Compound; Space group; Method; Reflectance dip wavelength [nm]; Reflectance at the dip minimum [%]
tetragonal Al₄CuPd₃Y₂; P4̄m2, #115; DFT-r2SCAN; 400; 25
LaMgPt2Zn2; P-3m1; DFT-r2SCAN; 460; 43
tetragonal ScCu₂Bi₂O₄S₂; I4/mmm, #139; r2SCAN+rVV10; 720; 16
tetragonal Zn₂AuIr; P4/mmm, #123; DFT-r2SCAN; 740; 60
Ti2C; Fd-3m; DFT-r2SCAN; 430; 31
Sr2GaBiAs; P21/m; r2SCAN+rVV10; 620; 29
cubic AlZnMgCa; F4̄3m, #216; DFT-r2SCAN; 460; 55
Y3MgSc3Se8; R-3m; DFT-r2SCAN; 570; 6
tetragonal IrLaSbO; P4/nmm, #129; DFT-r2SCAN; 430; 32
Heusler InCu₂Er; -; DFT-r2SCAN; 440; 40
Sr2RhCuZn6; Fm-3m; DFT-r2SCAN; 570; 42
orthorhombic NiCrV₆; Cmmm, #65; DFT-r2SCAN; 460; 54
cubic Ga₂Pd; Fm3̄m, #225; DFT-r2SCAN; 470; 47
Zr4Ru7As6; Im-3m; DFT-r2SCAN; 620; 47
Sb2Se; P2/m; r2SCAN+rVV10; 640; 72
Mg3RhGa; Cmcm; DFT-r2SCAN; 400; 54